Calculated properties

r²SCAN gives ordered NaBr<sub>0.75</sub>Cl<sub>0.25</sub> [Pm-3m, #221] (at the lattice parameters of Ag<sub>4</sub>Br<sub>3</sub>Cl) a hole mass (harmonic mean over directions) of 1.016 m_e.